Relaxed structures from a DFT study of the reaction O-Y(MeCp)2* + H2O → O-Y(MeCp)(OH)* + MeCpH (co-reactant's ligand exchange; following O-H* + Y(MeCp)3 → O-Y(MeCp)2* + MeCpH; the grafted Y is bonded to one O and one OH of the surface) on hydroxylated bixbyite Y2O3(111), with 3.1 bridging OH per nm²

They can include metastable forms and reference structures, such as a clean host or a free molecule. Learned potentials proposed many of the starting structures, and made any amorphous part.

A slab (C12H25O78Y49), relaxed in r2SCAN+rVV10 with the first 49 atoms held:
164
Lattice="14.9658 0 0 -7.4829 12.9608 0 0 0 27.5" pbc="T T F"
H -1.825 3.313 6.002
H 5.525 9.718 6.001
H -3.696 12.884 6
H 0.259 6.599 6.153
H -1.896 9.438 6.152
H 1.63 9.884 6.155
O -1.912 3.443 6.949
O 5.454 9.577 6.948
O -3.539 12.894 6.947
O 0.044 6.606 7.089
O -1.782 9.615 7.089
O 1.737 9.692 7.09
O 3.625 6.319 7.573
O -3.821 6.657 7.573
O 0.195 12.936 7.573
O 10.947 0.073 7.771
O 9.253 3.141 7.771
O 2.074 3.438 7.77
O 5.58 3.372 7.772
O 7.615 6.438 7.772
O 9.425 9.44 7.77
Y -1.958 5.545 8.085
Y 3.656 8.487 8.086
Y -1.699 11.879 8.085
Y 3.739 2.058 8.239
Y 7.326 2.067 8.162
Y 11.31 2.204 8.24
Y 9.509 5.306 8.162
Y 5.612 5.577 8.162
Y 7.398 8.688 8.24
Y 1.765 5.472 8.426
Y -0.001 8.637 8.361
Y -3.624 8.691 8.426
Y 1.857 11.748 8.427
Y 0.221 2.395 8.503
Y -5.519 11.567 8.505
Y 5.295 11.95 8.504
O 1.839 0.818 8.775
O 13.335 1.179 8.775
O 7.274 10.954 8.776
O 5.481 0.798 9.087
O 11.531 4.343 9.086
O -0.263 4.528 9.118
O 5.435 7.81 9.087
O 3.69 10.464 9.118
O -3.429 10.92 9.118
O -1.657 7.545 9.301
O 1.773 7.75 9.302
O -0.12 10.617 9.302
O 7.559 2.316 10.312
O 5.677 5.239 10.317
O 9.165 5.393 10.305
O 11.02 1.919 10.476
O 3.635 2.457 10.493
O 7.788 8.592 10.475
O -4.032 8.605 10.635
O 1.988 12.135 10.65
O 0.23 2.147 10.728
O 2.052 5.164 10.652
O -5.732 11.679 10.728
O 5.498 12.074 10.732
Y 2.094 0.937 11.106
Y 13.094 1.336 11.114
Y 7.257 10.683 11.127
Y 5.608 1.349 11.19
Y 10.994 4.181 11.193
Y 5.871 7.438 11.17
Y -0.012 4.322 11.316
Y -3.734 10.784 11.314
Y 3.733 10.787 11.325
Y 7.476 4.322 11.358
Y 9.123 1.209 11.487
Y 3.958 4.444 11.529
Y 1.862 7.283 11.542
Y 9.355 7.297 11.478
Y -2.097 7.684 11.535
Y 0.224 10.928 11.546
O -0.212 6.499 11.918
O 1.972 9.492 11.946
O -1.748 9.899 11.91
O 4.026 0.012 11.98
O 12.936 3.456 11.99
O 5.505 9.464 12.016
O 7.173 0.055 12.186
O 11.316 6.195 12.168
O 3.971 6.739 12.157
O 5.756 3.251 12.406
O 9.261 3.388 12.384
O 7.396 6.336 12.389
O 1.641 1.089 13.335
O 13.178 0.852 13.351
O 7.616 11.029 13.371
O 0.293 4.12 13.488
O -4.043 10.649 13.511
O 3.762 11.143 13.519
O 9.511 0.819 13.583
O 9.483 7.854 13.573
O 3.388 4.401 13.703
O -1.827 7.798 13.856
O 0.195 10.637 13.858
O 1.694 7.378 13.974
Y -1.734 3.106 14.218
Y -0.23 6.202 14.169
Y 2.185 9.675 14.181
Y 5.661 9.921 14.216
Y -1.98 10.002 14.156
Y -3.86 12.884 14.18
Y 3.826 6.548 14.317
Y -0.008 0.074 14.39
Y -3.737 6.585 14.404
Y 0.072 12.902 14.424
Y 1.895 3.012 14.539
Y 9.346 3.056 14.534
Y 7.687 6.597 14.539
Y 11.306 0.148 14.565
Y 5.461 3.343 14.555
Y 9.178 9.754 14.563
O -2.099 5.173 14.779
O 7.338 2.192 14.919
O 9.41 5.269 14.913
O 5.759 5.528 14.922
O 4.049 8.64 14.885
O -1.953 12.134 14.87
O 3.841 1.961 14.974
O 11.332 2.311 15.049
O 7.29 8.693 15.081
O -0.068 2.085 15.573
O 5.717 11.921 15.589
O -5.667 11.982 15.559
O -3.888 8.744 15.679
O 2.027 11.938 15.689
O 1.005 4.755 16.134
H 5.784 11.732 16.529
H -5.549 12.138 16.5
H 12.043 4.031 16.603
H -3.75 8.749 16.63
H 1.962 11.822 16.64
H 1.6 5.268 16.692
H 2.771 1.154 16.864
Y 0.096 3.098 17.514
H 3.457 3.626 17.474
C 12.522 3.863 17.552
C 2.394 1.693 17.72
H 12.095 1.722 17.943
H -7.197 12.581 17.946
C 2.769 3.012 18.041
H -1.61 5.867 18.048
C 12.546 2.649 18.27
C -1.754 4.829 18.321
C 1.528 1.214 18.738
C -6.578 12.814 18.822
H -5.821 12.026 18.899
C 2.136 3.369 19.253
C 13.238 2.872 19.484
C -1.321 4.229 19.528
C 1.395 2.248 19.691
H -7.219 12.731 19.7
H 2.241 4.307 19.781
H 13.404 2.143 20.264
H -0.073 5.781 20.345
H 0.817 2.185 20.6
C -0.667 4.927 20.677
H -0.011 4.263 21.242
H -1.417 5.309 21.376

A slab (C12H25O78Y49), relaxed in r2SCAN+rVV10 with the first 49 atoms held:
164
Lattice="14.9658 0 0 -7.4829 12.9608 0 0 0 27.5" pbc="T T F"
H -1.825 3.313 6.002
H 5.525 9.718 6.001
H -3.696 12.884 6
H 0.259 6.599 6.153
H -1.896 9.438 6.152
H 1.63 9.884 6.155
O -1.912 3.443 6.949
O 5.454 9.577 6.948
O -3.539 12.894 6.947
O 0.044 6.606 7.089
O -1.782 9.615 7.089
O 1.737 9.692 7.09
O 3.625 6.319 7.573
O -3.821 6.657 7.573
O 0.195 12.936 7.573
O 10.947 0.073 7.771
O 9.253 3.141 7.771
O 2.074 3.438 7.77
O 5.58 3.372 7.772
O 7.615 6.438 7.772
O 9.425 9.44 7.77
Y -1.958 5.545 8.085
Y 3.656 8.487 8.086
Y -1.699 11.879 8.085
Y 3.739 2.058 8.239
Y 7.326 2.067 8.162
Y 11.31 2.204 8.24
Y 9.509 5.306 8.162
Y 5.612 5.577 8.162
Y 7.398 8.688 8.24
Y 1.765 5.472 8.426
Y -0.001 8.637 8.361
Y -3.624 8.691 8.426
Y 1.857 11.748 8.427
Y 0.221 2.395 8.503
Y -5.519 11.567 8.505
Y 5.295 11.95 8.504
O 1.839 0.818 8.775
O 13.335 1.179 8.775
O 7.274 10.954 8.776
O 5.481 0.798 9.087
O 11.531 4.343 9.086
O -0.263 4.528 9.118
O 5.435 7.81 9.087
O 3.69 10.464 9.118
O -3.429 10.92 9.118
O -1.657 7.545 9.301
O 1.773 7.75 9.302
O -0.12 10.617 9.302
O 7.559 2.316 10.312
O 5.677 5.239 10.317
O 9.165 5.393 10.305
O 11.02 1.919 10.476
O 3.634 2.457 10.493
O 7.788 8.593 10.476
O -4.032 8.605 10.635
O 1.988 12.135 10.65
O 0.23 2.147 10.728
O 2.052 5.164 10.652
O -5.732 11.679 10.728
O 5.498 12.074 10.732
Y 2.093 0.937 11.105
Y 13.094 1.336 11.114
Y 7.257 10.684 11.128
Y 5.608 1.349 11.19
Y 10.994 4.181 11.192
Y 5.872 7.439 11.17
Y -0.012 4.323 11.315
Y -3.734 10.784 11.313
Y 3.733 10.787 11.325
Y 7.476 4.322 11.357
Y 9.122 1.208 11.486
Y 3.958 4.445 11.528
Y 1.861 7.284 11.543
Y 9.356 7.297 11.478
Y -2.096 7.683 11.536
Y 0.224 10.928 11.546
O -0.211 6.499 11.918
O 1.972 9.493 11.945
O -1.748 9.898 11.911
O 4.025 0.011 11.981
O 12.935 3.456 11.989
O 5.506 9.464 12.017
O 7.172 0.055 12.186
O 11.316 6.194 12.169
O 3.971 6.739 12.156
O 5.757 3.252 12.405
O 9.261 3.388 12.383
O 7.396 6.336 12.389
O 1.641 1.09 13.337
O 13.179 0.852 13.353
O 7.617 11.032 13.372
O 0.292 4.117 13.485
O -4.043 10.649 13.512
O 3.763 11.143 13.52
O 9.51 0.819 13.583
O 9.483 7.854 13.573
O 3.387 4.402 13.703
O -1.827 7.797 13.859
O 0.195 10.637 13.859
O 1.695 7.38 13.972
Y -1.735 3.106 14.214
Y -0.227 6.198 14.175
Y 2.185 9.675 14.18
Y 5.661 9.923 14.216
Y -1.98 10.001 14.156
Y -3.86 12.883 14.179
Y 3.826 6.549 14.316
Y -0.009 0.075 14.393
Y -3.736 6.583 14.404
Y 0.072 12.901 14.424
Y 1.896 3.012 14.536
Y 9.345 3.056 14.532
Y 7.687 6.597 14.538
Y 11.305 0.149 14.566
Y 5.462 3.344 14.554
Y 9.179 9.754 14.562
O -2.099 5.171 14.781
O 7.337 2.191 14.919
O 9.41 5.268 14.913
O 5.759 5.529 14.922
O 4.049 8.641 14.886
O -1.953 12.133 14.871
O 3.842 1.96 14.968
O 11.33 2.311 15.047
O 7.29 8.693 15.08
O -0.065 2.096 15.575
O 5.717 11.923 15.59
O -5.669 11.984 15.565
O -3.892 8.743 15.682
O 2.026 11.939 15.689
O 0.982 4.8 16.109
H 5.785 11.733 16.53
H -5.548 12.137 16.506
H 12.008 3.97 16.606
H -3.753 8.746 16.633
H 1.961 11.822 16.641
H 1.576 5.314 16.666
H 2.765 1.174 16.868
H 3.461 3.666 17.384
Y 0.095 3.137 17.5
C 12.507 3.846 17.553
C 2.402 1.743 17.711
H 12.136 1.709 18.02
C 2.782 3.073 17.981
H -1.665 5.884 17.97
H -7.15 12.622 18.026
C 12.57 2.657 18.309
C -1.783 4.853 18.281
C 1.554 1.299 18.759
C -6.544 12.9 18.897
H -5.782 12.123 19.02
C 2.168 3.47 19.191
C -1.694 2.935 19.505
C -1.318 4.302 19.499
C 1.437 2.363 19.679
H 2.281 4.425 19.686
H -7.195 12.853 19.771
H -0.065 5.891 20.234
H 13.467 2.235 20.305
H 0.876 2.33 20.601
C -0.657 5.053 20.611
H 0.003 4.417 21.202
H -1.402 5.469 21.296

A slab (C12H25O78Y49), relaxed in r2SCAN+rVV10 with the first 49 atoms held:
164
Lattice="14.9658 0 0 -7.4829 12.9608 0 0 0 27.5" pbc="T T F"
H -1.825 3.313 6.002
H 5.525 9.718 6.001
H -3.696 12.884 6
H 0.259 6.599 6.153
H -1.896 9.438 6.152
H 1.63 9.884 6.155
O -1.912 3.443 6.949
O 5.454 9.577 6.948
O -3.539 12.894 6.947
O 0.044 6.606 7.089
O -1.782 9.615 7.089
O 1.737 9.692 7.09
O 3.625 6.319 7.573
O -3.821 6.657 7.573
O 0.195 12.936 7.573
O 10.947 0.073 7.771
O 9.253 3.141 7.771
O 2.074 3.438 7.77
O 5.58 3.372 7.772
O 7.615 6.438 7.772
O 9.425 9.44 7.77
Y -1.958 5.545 8.085
Y 3.656 8.487 8.086
Y -1.699 11.879 8.085
Y 3.739 2.058 8.239
Y 7.326 2.067 8.162
Y 11.31 2.204 8.24
Y 9.509 5.306 8.162
Y 5.612 5.577 8.162
Y 7.398 8.688 8.24
Y 1.765 5.472 8.426
Y -0.001 8.637 8.361
Y -3.624 8.691 8.426
Y 1.857 11.748 8.427
Y 0.221 2.395 8.503
Y -5.519 11.567 8.505
Y 5.295 11.95 8.504
O 1.839 0.818 8.775
O 13.335 1.179 8.775
O 7.274 10.954 8.776
O 5.481 0.798 9.087
O 11.531 4.343 9.086
O -0.263 4.528 9.118
O 5.435 7.81 9.087
O 3.69 10.464 9.118
O -3.429 10.92 9.118
O -1.657 7.545 9.301
O 1.773 7.75 9.302
O -0.12 10.617 9.302
O 7.581 2.327 10.312
O 5.72 5.242 10.309
O 9.17 5.42 10.323
O 11.029 1.934 10.48
O 3.645 2.437 10.473
O 7.782 8.568 10.473
O 2.038 5.144 10.635
O 1.994 12.156 10.641
O 0.221 2.142 10.731
O -4.046 8.602 10.657
O -5.725 11.68 10.726
O 5.509 12.087 10.734
Y 2.099 0.94 11.119
Y 13.093 1.339 11.128
Y 7.268 10.658 11.092
Y 5.629 1.343 11.186
Y 10.994 4.198 11.193
Y 5.825 7.418 11.186
Y 0.002 4.309 11.324
Y -3.733 10.789 11.322
Y 3.736 10.82 11.314
Y 7.487 4.328 11.381
Y 9.142 1.221 11.497
Y 3.974 4.428 11.468
Y 1.866 7.276 11.517
Y 9.325 7.31 11.526
Y -2.106 7.683 11.54
Y 0.23 10.941 11.538
O -0.233 6.471 11.904
O 1.987 9.513 11.895
O 5.49 9.48 11.947
O -1.738 9.901 11.91
O 4.041 0.013 11.984
O 12.924 3.468 12.019
O 3.928 6.674 12.145
O 7.205 0.066 12.191
O 11.282 6.211 12.219
O 5.792 3.231 12.392
O 9.286 3.401 12.406
O 7.364 6.351 12.452
O 1.641 1.102 13.335
O 7.676 10.898 13.319
O 13.168 0.844 13.382
O 0.265 4.11 13.532
O -4.019 10.643 13.536
O 9.584 0.827 13.588
O 3.438 4.262 13.563
O 3.79 11.137 13.562
O 9.372 7.871 13.662
O 1.63 7.444 13.84
O -1.831 7.789 13.841
O 0.231 10.635 13.853
Y -0.212 6.218 14.149
Y 2.192 9.601 14.105
Y 5.628 9.925 14.134
Y -1.755 3.133 14.228
Y -1.945 10.008 14.155
Y -3.831 12.929 14.191
Y 7.453 12.885 14.346
Y 3.642 6.388 14.378
Y -3.736 6.582 14.437
Y 0.109 12.908 14.44
Y 5.462 3.335 14.544
Y 11.325 0.143 14.638
Y 1.946 3.046 14.555
Y 9.365 3.056 14.557
Y 7.627 6.612 14.613
Y 9.241 9.784 14.62
O 4.088 8.508 14.653
O 7.363 2.199 14.907
O -2.092 5.186 14.865
O 9.335 5.291 14.944
O 5.71 5.513 14.949
O -1.92 12.142 14.858
O 3.835 1.976 15.084
O 11.358 2.314 15.128
O -5.604 12.081 15.448
O 7.25 8.839 15.498
O -0.047 2.01 15.56
O 1.869 5.204 15.671
O -3.811 8.703 15.667
O 6.088 11.614 15.674
O 1.983 12.118 15.741
H 3.552 10.343 16.426
H -5.579 12.233 16.394
H -0.268 1.993 16.496
H 1.805 5.336 16.62
H -3.675 8.693 16.619
H 1.931 11.891 16.673
H 4.395 7.851 16.961
H -4.865 10.396 17.027
C 4 10 17.345
Y 6.653 10.121 17.279
C 4.445 8.692 17.633
H 4.361 12.865 17.695
C -5.626 10.329 17.789
H -6.131 12.477 18.221
H 9.314 8.148 18.254
C 4.31 10.838 18.445
C -6.243 11.423 18.445
C 8.988 9.153 18.493
C 4.024 12.302 18.573
H 2.956 12.507 18.698
C 5.034 8.71 18.914
H 5.455 7.859 19.427
C 4.937 10.029 19.415
H 4.533 12.725 19.441
C 8.005 10.912 19.546
C 8.183 9.508 19.592
H 7.679 7.559 20.346
H 7.451 11.501 20.263
H 5.283 10.375 20.378
C 7.758 8.591 20.692
H 6.8 8.876 21.127
H 8.496 8.606 21.499

A slab (C12H25O78Y49), relaxed in r2SCAN+rVV10 with the first 49 atoms held:
164
Lattice="14.9658 0 0 -7.4829 12.9608 0 0 0 27.5" pbc="T T F"
H -1.825 3.313 6.002
H 5.525 9.718 6.001
H -3.696 12.884 6
H 0.259 6.599 6.153
H -1.896 9.438 6.152
H 1.63 9.884 6.155
O -1.912 3.443 6.949
O 5.454 9.578 6.948
O -3.539 12.894 6.947
O 0.044 6.606 7.089
O -1.782 9.615 7.089
O 1.737 9.692 7.09
O 3.625 6.319 7.573
O -3.821 6.657 7.573
O 0.195 12.936 7.573
O 10.947 0.073 7.771
O 9.253 3.142 7.771
O 2.074 3.438 7.77
O 5.58 3.372 7.772
O 7.615 6.438 7.772
O 9.425 9.44 7.77
Y -1.958 5.546 8.085
Y 3.656 8.487 8.086
Y -1.699 11.879 8.085
Y 3.739 2.058 8.239
Y 7.326 2.067 8.162
Y 11.31 2.204 8.24
Y 9.509 5.306 8.162
Y 5.612 5.577 8.162
Y 7.398 8.688 8.24
Y 1.765 5.472 8.426
Y -0.001 8.637 8.362
Y -3.624 8.691 8.426
Y 1.857 11.748 8.427
Y 0.221 2.395 8.503
Y -5.519 11.567 8.505
Y 5.295 11.95 8.504
O 1.839 0.818 8.775
O 13.334 1.179 8.775
O 7.274 10.954 8.776
O 5.481 0.798 9.087
O 11.531 4.343 9.086
O -0.264 4.528 9.118
O 5.435 7.81 9.087
O 3.69 10.464 9.118
O -3.429 10.92 9.118
O -1.657 7.545 9.301
O 1.773 7.75 9.302
O -0.12 10.617 9.302
O 7.565 2.31 10.312
O 5.678 5.236 10.316
O 9.164 5.384 10.303
O 11.03 1.922 10.484
O 3.636 2.454 10.492
O 7.78 8.589 10.475
O -4.049 8.608 10.626
O 1.989 12.137 10.649
O 0.237 2.153 10.736
O 2.052 5.163 10.655
O -5.736 11.679 10.726
O 5.498 12.077 10.733
Y 2.097 0.931 11.107
Y 13.098 1.339 11.127
Y 7.252 10.681 11.126
Y 5.613 1.344 11.19
Y 11.005 4.181 11.197
Y 5.863 7.435 11.172
Y 0.006 4.313 11.333
Y -3.738 10.791 11.308
Y 3.734 10.792 11.327
Y 7.478 4.315 11.358
Y 9.13 1.21 11.491
Y 3.963 4.436 11.529
Y 1.873 7.287 11.531
Y 9.341 7.289 11.47
Y -2.132 7.702 11.505
Y 0.225 10.928 11.544
O -0.228 6.518 11.875
O 1.976 9.489 11.947
O -1.75 9.91 11.892
O 4.029 0.009 11.976
O 12.958 3.464 12.011
O 5.496 9.461 12.009
O 7.182 0.055 12.19
O 11.303 6.197 12.157
O 3.964 6.73 12.168
O 5.763 3.24 12.407
O 9.269 3.388 12.386
O 7.385 6.328 12.386
O 1.645 1.057 13.334
O 13.177 0.855 13.361
O 7.602 11.017 13.364
O -4.041 10.636 13.496
O 3.761 11.144 13.523
O 9.523 0.825 13.59
O 0.319 4.194 13.563
O 9.463 7.84 13.561
O 3.404 4.37 13.692
O -1.88 7.821 13.81
O 0.193 10.629 13.853
O 1.666 7.367 13.978
Y -0.3 6.292 14.066
Y -1.988 10.014 14.144
Y 2.187 9.679 14.184
Y 5.655 9.911 14.212
Y -3.862 12.87 14.179
Y -1.716 3.126 14.261
Y 3.803 6.522 14.334
Y -0.009 0.061 14.398
Y -3.77 6.584 14.403
Y 0.078 12.899 14.425
Y 9.352 3.053 14.538
Y 7.666 6.59 14.537
Y 9.171 9.744 14.546
Y 11.317 0.153 14.573
Y 1.926 2.975 14.558
Y 5.457 3.33 14.559
O -2.113 5.201 14.754
O 7.345 2.187 14.926
O 9.39 5.265 14.914
O 5.744 5.517 14.93
O 4.04 8.622 14.87
O -1.947 12.131 14.864
O 3.856 1.928 15.013
O 11.341 2.319 15.087
O 7.281 8.685 15.077
O -5.643 11.936 15.51
O -0.089 2.062 15.57
O 5.714 11.903 15.59
O -3.9 8.731 15.667
O 2.027 11.923 15.682
H -5.465 12.063 16.447
H 5.78 11.718 16.531
O 1.779 3.979 16.628
H -3.767 8.735 16.619
H 1.959 11.804 16.634
H 12.138 3.715 16.833
H -1.008 5.678 16.891
H 2.762 0.884 17.106
H 2.585 4.126 17.127
H -7.052 12.434 17.522
Y 0.189 2.737 17.65
C -2.166 3.956 17.654
C -1.211 4.992 17.699
C 2.095 0.922 17.958
C 0.878 0.221 18.163
C 12.833 3.295 18.909
C -0.595 4.974 18.972
C 2.269 1.786 19.058
H 3.106 2.454 19.208
H 12.186 2.482 19.212
H 0.166 5.658 19.325
H 5.891 12.605 19.267
C 0.307 0.645 19.387
C -1.19 3.947 19.74
C 1.176 1.616 19.935
C 14.051 0.057 20.019
H 13.49 0.792 20.597
H 6.832 12.202 20.698
H 1.04 2.12 20.878
C -1.001 3.747 21.209
H -1.117 2.706 21.512
H -0.018 4.089 21.539
H -1.746 4.327 21.763

A slab (C12H25O78Y49), relaxed in r2SCAN+rVV10 with the first 49 atoms held:
164
Lattice="14.9658 0 0 -7.4829 12.9608 0 0 0 27.5" pbc="T T F"
H -1.825 3.313 6.002
H 5.525 9.718 6.001
H -3.696 12.884 6
H 0.259 6.599 6.153
H -1.896 9.438 6.152
H 1.63 9.884 6.155
O -1.912 3.443 6.949
O 5.454 9.578 6.948
O -3.539 12.895 6.947
O 0.044 6.606 7.089
O -1.782 9.615 7.089
O 1.737 9.692 7.09
O 3.625 6.319 7.573
O -3.821 6.657 7.573
O 0.195 12.936 7.573
O 10.947 0.073 7.771
O 9.253 3.142 7.771
O 2.075 3.438 7.77
O 5.58 3.372 7.772
O 7.615 6.438 7.772
O 9.425 9.44 7.77
Y -1.958 5.546 8.085
Y 3.656 8.487 8.086
Y -1.699 11.879 8.085
Y 3.739 2.058 8.239
Y 7.326 2.067 8.162
Y 11.31 2.204 8.24
Y 9.509 5.306 8.162
Y 5.612 5.577 8.163
Y 7.398 8.689 8.24
Y 1.765 5.472 8.427
Y -0.001 8.637 8.362
Y -3.624 8.691 8.426
Y 1.857 11.748 8.427
Y 0.221 2.395 8.503
Y -5.519 11.567 8.505
Y 5.295 11.95 8.504
O 1.839 0.818 8.775
O 13.335 1.179 8.775
O 7.274 10.954 8.776
O 5.481 0.798 9.087
O 11.531 4.343 9.086
O -0.263 4.528 9.118
O 5.435 7.81 9.087
O 3.69 10.464 9.118
O -3.429 10.92 9.118
O -1.657 7.545 9.301
O 1.773 7.75 9.302
O -0.12 10.617 9.302
O 7.567 2.309 10.313
O 5.678 5.234 10.316
O 9.162 5.38 10.302
O 11.031 1.922 10.484
O 3.637 2.452 10.492
O 7.777 8.59 10.473
O -4.05 8.61 10.624
O 1.99 12.139 10.649
O 0.238 2.154 10.738
O 2.051 5.161 10.658
O -5.736 11.678 10.726
O 5.498 12.077 10.733
Y 2.098 0.93 11.105
Y 13.099 1.339 11.126
Y 7.251 10.68 11.126
Y 5.615 1.342 11.19
Y 11.006 4.181 11.197
Y 5.86 7.433 11.172
Y 0.005 4.317 11.338
Y -3.739 10.789 11.308
Y 3.734 10.791 11.328
Y 7.479 4.314 11.359
Y 9.132 1.211 11.493
Y 3.964 4.436 11.528
Y 1.869 7.285 11.535
Y 9.338 7.29 11.461
Y -2.13 7.702 11.504
Y 0.227 10.929 11.544
O -0.232 6.519 11.876
O 1.975 9.49 11.946
O -1.748 9.912 11.892
O 4.031 0.007 11.977
O 12.959 3.461 12.012
O 5.494 9.46 12.01
O 11.298 6.202 12.146
O 7.185 0.057 12.192
O 3.964 6.728 12.169
O 5.764 3.239 12.406
O 9.273 3.389 12.39
O 7.383 6.327 12.383
O 1.647 1.051 13.332
O 13.177 0.854 13.361
O 7.6 11.012 13.362
O -4.038 10.634 13.498
O 3.76 11.142 13.526
O 9.528 0.829 13.593
O 0.317 4.198 13.577
O 9.455 7.844 13.55
O 3.404 4.365 13.69
O -1.889 7.826 13.812
O 0.196 10.631 13.852
O 1.667 7.367 13.967
Y -0.312 6.299 14.082
Y -1.983 10.018 14.142
Y 2.185 9.673 14.182
Y 5.651 9.907 14.213
Y -3.86 12.867 14.179
Y -1.716 3.117 14.261
Y 3.799 6.519 14.334
Y -0.009 0.054 14.394
Y -3.785 6.591 14.385
Y 0.082 12.902 14.427
Y 1.929 2.965 14.548
Y 9.361 3.054 14.544
Y 7.661 6.589 14.534
Y 9.167 9.742 14.543
Y 11.318 0.152 14.579
Y 5.46 3.328 14.557
O -2.136 5.198 14.72
O 7.351 2.19 14.928
O 9.386 5.269 14.913
O 5.742 5.515 14.928
O 4.037 8.617 14.874
O -1.944 12.133 14.866
O 3.86 1.925 15.012
O 11.35 2.316 15.101
O 7.279 8.683 15.078
O -5.646 11.933 15.508
O -0.08 2.047 15.569
O 5.716 11.899 15.591
O -3.919 8.716 15.673
O 2.025 11.931 15.687
H -5.473 12.051 16.447
H 5.784 11.715 16.532
H 0.566 6.015 16.6
H -1.076 6.778 16.617
H -3.798 8.724 16.627
H 1.955 11.811 16.639
O 1.846 3.904 16.655
H -2.488 4.37 16.692
H 2.689 3.94 17.115
H 2.802 0.791 17.162
C -0.295 6.308 17.225
C -1.912 4.284 17.601
H -7.042 12.385 17.561
Y 0.243 2.678 17.655
H 0.089 7.069 17.909
C 2.124 0.85 18.004
C -0.854 5.143 17.985
C 0.892 0.172 18.201
H 12.067 2.595 18.662
C 12.835 3.356 18.651
C 2.304 1.72 19.1
H 3.151 2.373 19.255
C -0.418 4.731 19.269
H 5.823 12.735 19.281
C 0.318 0.617 19.417
C -1.222 3.648 19.686
H 0.373 5.196 19.843
C 14.032 0.083 20.038
C 1.2 1.574 19.967
H -1.148 3.138 20.634
H 13.547 0.825 20.674
H 6.76 12.169 20.659
H 1.052 2.103 20.897

A slab (C12H25O78Y49), relaxed in r2SCAN+rVV10 with the first 49 atoms held:
164
Lattice="14.9658 0 0 -7.4829 12.9608 0 0 0 30" pbc="T T F"
H -1.825 3.313 6.002
H 5.525 9.718 6.001
H -3.696 12.884 6
H 0.259 6.599 6.153
H -1.896 9.438 6.152
H 1.63 9.884 6.155
O -1.912 3.443 6.949
O 5.454 9.578 6.948
O -3.539 12.895 6.947
O 0.044 6.606 7.089
O -1.782 9.615 7.089
O 1.737 9.692 7.09
O 3.625 6.319 7.573
O -3.821 6.657 7.573
O 0.195 12.936 7.573
O 10.947 0.073 7.771
O 9.253 3.142 7.771
O 2.075 3.438 7.77
O 5.58 3.372 7.772
O 7.615 6.438 7.772
O 9.425 9.44 7.77
Y -1.958 5.546 8.085
Y 3.656 8.487 8.086
Y -1.699 11.879 8.085
Y 3.739 2.058 8.239
Y 7.326 2.067 8.162
Y 11.31 2.204 8.24
Y 9.509 5.306 8.162
Y 5.612 5.577 8.163
Y 7.398 8.689 8.24
Y 1.765 5.472 8.427
Y -0.001 8.637 8.362
Y -3.624 8.691 8.426
Y 1.857 11.748 8.427
Y 0.221 2.395 8.503
Y -5.519 11.567 8.505
Y 5.295 11.95 8.504
O 1.839 0.818 8.775
O 13.335 1.179 8.775
O 7.274 10.954 8.776
O 5.481 0.798 9.087
O 11.531 4.343 9.086
O -0.263 4.528 9.118
O 5.435 7.81 9.087
O 3.69 10.464 9.118
O -3.429 10.92 9.118
O -1.657 7.545 9.301
O 1.773 7.75 9.302
O -0.12 10.617 9.302
O 7.567 2.309 10.313
O 5.678 5.234 10.316
O 9.162 5.381 10.302
O 11.03 1.922 10.484
O 3.637 2.453 10.492
O 7.778 8.589 10.472
O -4.05 8.61 10.624
O 1.99 12.138 10.649
O 0.238 2.154 10.737
O 2.05 5.161 10.658
O -5.736 11.678 10.726
O 5.498 12.077 10.733
Y 2.098 0.931 11.105
Y 13.099 1.339 11.126
Y 7.251 10.68 11.124
Y 5.614 1.343 11.19
Y 11.006 4.181 11.197
Y 5.86 7.433 11.171
Y 0.005 4.317 11.338
Y -3.738 10.789 11.308
Y 3.734 10.791 11.327
Y 7.479 4.314 11.36
Y 9.132 1.21 11.493
Y 3.963 4.436 11.529
Y 1.869 7.285 11.536
Y 9.338 7.289 11.462
Y -2.13 7.702 11.504
Y 0.227 10.929 11.544
O -0.232 6.518 11.877
O 1.975 9.49 11.946
O -1.748 9.911 11.892
O 4.03 0.007 11.977
O 12.958 3.46 12.012
O 5.495 9.461 12.008
O 11.298 6.201 12.146
O 7.184 0.056 12.192
O 3.963 6.727 12.168
O 5.764 3.239 12.407
O 9.272 3.389 12.39
O 7.383 6.327 12.383
O 1.648 1.053 13.332
O 13.177 0.853 13.36
O 7.602 11.012 13.36
O -4.038 10.635 13.498
O 3.761 11.143 13.524
O 9.527 0.828 13.593
O 0.316 4.197 13.577
O 9.456 7.843 13.551
O 3.403 4.366 13.692
O -1.888 7.824 13.812
O 0.195 10.63 13.853
O 1.667 7.366 13.97
Y -0.312 6.298 14.083
Y -1.983 10.017 14.143
Y 2.187 9.674 14.182
Y 5.654 9.908 14.21
Y -3.86 12.868 14.179
Y -1.717 3.116 14.261
Y 3.8 6.52 14.333
Y -0.008 0.053 14.393
Y -3.784 6.589 14.385
Y 0.081 12.901 14.427
Y 9.36 3.054 14.544
Y 7.661 6.589 14.534
Y 9.169 9.742 14.543
Y 11.318 0.152 14.578
Y 1.928 2.965 14.551
Y 5.46 3.328 14.558
O -2.136 5.196 14.722
O 7.35 2.189 14.928
O 9.386 5.268 14.914
O 5.742 5.514 14.929
O 4.041 8.619 14.867
O -1.945 12.132 14.865
O 3.859 1.925 15.014
O 11.348 2.315 15.1
O 7.28 8.684 15.078
O -5.646 11.933 15.508
O -0.083 2.045 15.569
O 5.717 11.899 15.589
O -3.914 8.719 15.672
O 2.026 11.925 15.686
H -5.473 12.053 16.446
H 5.787 11.712 16.53
H 0.519 5.962 16.595
H -1.109 6.753 16.621
H -3.793 8.725 16.625
H 1.956 11.801 16.636
O 1.827 3.907 16.658
H 12.448 4.331 16.696
H 2.664 3.967 17.126
H 2.794 0.796 17.161
C -0.329 6.277 17.226
C -1.941 4.25 17.605
H -7.04 12.376 17.568
Y 0.23 2.671 17.657
H 0.073 7.035 17.902
C 2.118 0.852 18.005
C -0.892 5.119 17.991
C 0.891 0.167 18.206
H 12.051 2.552 18.665
C 12.812 3.32 18.654
C 2.295 1.725 19.099
H 3.138 2.385 19.249
C -0.455 4.711 19.276
H 5.832 12.704 19.298
C 0.317 0.609 19.423
C -1.249 3.62 19.691
H 0.33 5.183 19.852
C 1.195 1.573 19.969
C 14.039 0.066 20.05
H -1.173 3.11 20.639
H 13.546 0.805 20.684
H 6.779 12.158 20.677
H 1.046 2.102 20.899
